Task: estimate the r2SCAN+rVV10 result for orthorhombic Ba5Sb4 (#64).
Answer: energy of formation -1.3 eV per atom

Q: What does r²SCAN give for hexagonal TlSc4Se3 (#194)?
A: The energy of formation is -1.4 eV per atom.

Q: What does r²SCAN give for monoclinic MoRu2 (#12)?
A: The energy of formation is 0.0 eV per atom.

Q: What does r²SCAN give for tetragonal Co4Ni15Ge (#123)?
A: The energy of formation is 0.0 eV per atom.

Task: estimate the r2SCAN+U result for Y8Ni3SnF32 (C2/m).
Answer: energy of formation -3.8 eV per atom

Q: What does r2SCAN+rVV10 give for trigonal ZnZrCl6 (#163)?
A: The energy of formation is -1.9 eV per atom.

Task: estimate the r2SCAN+rVV10 result for MgCd3S4 (P-43m).
Answer: energy of formation -1.0 eV per atom

Q: What does r2SCAN+rVV10 give for hexagonal Zr2PbN (#194)?
A: The energy of formation is -1.2 eV per atom.

Q: What does r2SCAN+rVV10 give for monoclinic CeBi3Se6 (#11)?
A: The energy of formation is -0.9 eV per atom.

Task: estimate the r²SCAN result for BaY2NiO5 (Immm).
Answer: energy of formation -3.1 eV per atom

Q: What does r²SCAN give for rhombohedral HfTi6Sn4 (#166)?
A: The energy of formation is -0.4 eV per atom.

Task: estimate the r²SCAN result for cubic InTi7N8 (#225).
Answer: energy of formation -1.6 eV per atom

Task: estimate the r2SCANh result for triclinic Ag7Cd4PdGe4S16 (#1).
Answer: energy of formation -0.5 eV per atom

Q: What does r²SCAN give for trigonal PbCu3S4 (#156)?
A: The energy of formation is -0.4 eV per atom.

Task: estimate the r²SCAN result for tetragonal GdAg2 (#139).
Answer: energy of formation -0.2 eV per atom

Q: What does r²SCAN give for TlTb5Te4 (I4/m)?
A: The energy of formation is -1.4 eV per atom.

Task: estimate the r²SCAN result for half-Heusler ThRhSb.
Answer: energy of formation -1.2 eV per atom

Q: What does r2SCAN+rVV10 give for trigonal Cd3In2S6 (#156)?
A: The energy of formation is -0.7 eV per atom.

Task: estimate the r²SCAN result for orthorhombic Ag6ZnSn (#38).
Answer: energy of formation 0.0 eV per atom

Task: estimate the r²SCAN result for Zn3V2O8 (Cmce).
Answer: energy of formation -2.2 eV per atom

Q: What does r2SCAN+rVV10 give for tetragonal GdAgTe2 (#113)?
A: The energy of formation is -1.1 eV per atom.

Task: estimate the r²SCAN result for cubic Ti4Cu2O (#227).
Answer: energy of formation -1.0 eV per atom

Q: What does r²SCAN give for layered perovskite Sr2MoO4 (I4/mmm)?
A: The energy of formation is -2.7 eV per atom.

Q: What does r2SCAN+rVV10 give for tetragonal Ga2GeSe (#122)?
A: The energy of formation is -0.3 eV per atom.